DFT results

Task: estimate the GGA-PBEsol result for Al2InP2N (space group I-4m2, No. 119).
Answer: E_form -0.48 eV atom⁻¹

Q: What does GGA-PBEsol give for MoTi2B6 (space group R-3m, No. 166)?
A: The vL (polycrystal) is 10.51 km s⁻¹, the S-wave velocity of the polycrystalline material is 6.665 km s⁻¹ and the ΘD (elastic) is 1074 K.